According to r2SCAN, VW2MoCr [No. 11] has an average net Bader charge per V atom of 0.75 e, an average net Bader charge per W atom of -0.31 e, an average net Bader charge per Mo atom of -0.29 e and an average net Bader charge per Cr atom of 0.15 e.

According to r2SCAN, MgZr2Zn6 [No. 191] has an electron occupation of the 4d subshell per zirconium atom of 3.7, a band center ε_4d − EF of occupied Zr states of -1.79 eV, an electron occupation of the 3d subshell per zinc atom of 10 and a band center ε_3d − EF of occupied Zn states of -7.41 eV.